Simulation summary

Zn2SiO4 in I-42d, Li on Zn's site by DD-RSH-CAM (remark: further charges may be stable) → (0/-) charge transition level above the VBM 2.39 eV, (0/-) charge transition level below the CBM 4.43 eV
Ba1.5Sr0.5SiO4 in Pnma, random mixed crystal by DFT-r2SCAN → enthalpy of mixing 8.2 meV per atom, regular-solution interaction parameter 0.153 eV per shared site, mass density 5.22 g/cm³, volume in excess of the Vegard's law prediction 0.5 %
rhombohedral InGeTe3(0001) surface in R-3, 3 Te termination above Ge, from the bulk band edges by DFT-HSE06 → E_vac − E_CBM 4.49 eV
rhombohedral GaS in R3m by r2SCAN+rVV10 → calculated monolayer band gap 2.79 eV, calculated minimum direct band gap of the monolayer 3.25 eV
Mg2GeSe4 in Pnma, N on Se's site, site 4c at 0.07 0.25 0.75 by r2SCAN with HSE06 band edges (remark: further charges may be stable) → (0/-) charge transition level above the VBM 0.62 eV, (0/-) charge transition level below the CBM 1.81 eV
tetragonal SrTiO3 in I4/mcm, Sr vacancy by DFT-HSE06 (remark: sensitive to the host's soft mode; the perfect host can distort, which the reference lacks) → spin magnetic moment in the -2 charge state 0 Bohr magnetons
chalcopyrite CdSiAs2 in I-42d, neutral Cd vacancy (VCd), Cd-rich by DFT-r2SCAN → ΔE_f without atomic relaxation 2.90 eV
triclinic Y2MoO3(SeO3)3 in P-1, Mo-on-Y antisite (MoY), site 2i at 0.2 0.18 0.17, in the growth that favours it most by r2SCAN with HSE06 band edges → formation energy ΔE_f with the Fermi level at the center of the bandgap 2.70 eV
cubic Y3Cu3Sb4 in I-43d, Zr substitutional on Y (ZrY) by DFT-HSE06 → (+/0) charge transition level above the VBM 0.63 eV, (+/0) charge transition level below the CBM 0.00 eV
hexagonal DyIrIn(10-10) surface in P-62m, Dy termination above Ir by DFT-r2SCAN → work function Φ 3.27 eV
hexagonal W2N in P63/mmc, neutral W vacancy (VW), W-rich by DFT-r2SCAN → ΔE_f 2.06 eV
cubic GdPtSb(100) surface in F-43m, a half-occupied layer of Pt termination above GdSb by DFT-r2SCAN → local moment on the gadolinium atoms nearest the surface 7.00 Bohr magnetons